[PET-MAD-S 1.6 (machine-learned potential)] pyrite-type PdS2 (space group Pa-3) (remark: doubtful: it includes the strain energy of another functional's geometry): energy relative to the Pbca structure = 73.50 meV/atom
[r2SCAN meta-GGA] tetragonal HfO2 (remark: doubtful: it includes the strain energy of another functional's geometry): energy relative to the Pbca structure = 40.44 meV/atom